Calculated properties

Crystal & System & Method & Average S-Cu bond length to the surface [angstrom] & Mean net Bader charge of the largest adsorbed fragment per molecule [e] & Change in surface dipole moment per simulation cell from the uninhibited surface (positive when its positive end faces outward) [e Å] \\
\hline
bare Cu(111) surface & inhibitor layer of 1,2-ethanedithiol (bound by ethanedithiol → C2H5S2* + ½ H2), 1.48 nm² cell, 0.7 molecules per nm² & r²SCAN+rVV10 & 2.29 & -0.31 & 0.61 \\